AM05 run on monoclinic ordered BaZn0.5Hg0.5O2 [P21/m], superlattice with a 2 + 2 repeat finished: computed bandgap = 2.41 eV
hybrid DFT (HSE06) run on Ag2In [Cmcm] finished: density of states within about 0.4 eV of the Fermi energy = 0.243 states/eV per atom